DFT results

crystal & space group & case & theory & result & experiment \\
\hline
Zn$_{4}$CdMgTe$_{6}$ & P3m1 & - & DD-r²SCANH & theoretical minimum direct band gap 2.087 eV & - \\
Al$_{2}$O$_{3}$ & Pnma & - & DFT-HSE06 & theoretical minimum direct band gap 5.533 eV & Al2O3 (hR10, R-3c): band gap = 8.7 eV (ceramic, >99% purity) \\
SnSi$_{4}$ & I$\bar{4}$m2 & fixed GeSi$_{4}$ cell & DFT-r2SCAN & theoretical minimum direct band gap 0.148 eV & - \\
Cd$_{4}$S$_{3}$Se & Pm & - & DFT-HSE06 & theoretical minimum direct band gap 1.918 eV; hole eff. mass (directional harmonic avg.) 0.421 mₑ & - \\
Ga$_{3}$In$_{5}$Se$_{7}$S & P3m1 & pressurized to 1.5 GPa & HSE06+D3 & theoretical minimum direct band gap 1.287 eV & - \\
WO$_{2}$ & R3m & - & DD-r²SCANH & theoretical minimum direct band gap 2.330 eV & - \\
Sn$_{2}$Al$_{2}$AgLiSe$_{8}$ & Imm2 & +1.5% strain along the [001] axis, no transverse cell relaxation & GW (G0W0@PBEsol) & theoretical minimum direct band gap 0.606 eV; median optical transition energy 4.903 eV & - \\
SrMgLa2O5 & Immm & - & DFT-HSE06 & theoretical minimum direct band gap 4.468 eV & - \\
C$_{20}$H$_{8}$N$_{2}$S$_{4}$ & P2$_{1}$/c & pressurized to 2 GPa & HSE06+D3 & theoretical minimum direct band gap 2.611 eV & - \\
Cs4KCuO2S & P4/mmm & - & DFT-HSE06 & theoretical minimum direct band gap 2.202 eV & - \\
In2S3 & R-3c & +1.5% uniaxial strain along [0001], other dimensions held & DFT-PBEsol & theoretical minimum direct band gap 0.554 eV & unstrained In2S3 (β, tetragonal, spinel type, I41/amd): smallest direct gap = 2.03 eV \\
BClBrI & P2$_{1}$/m & biaxially strained by +1% in the (010) plane & DFT-r2SCAN & theoretical minimum direct band gap 4.000 eV & - \\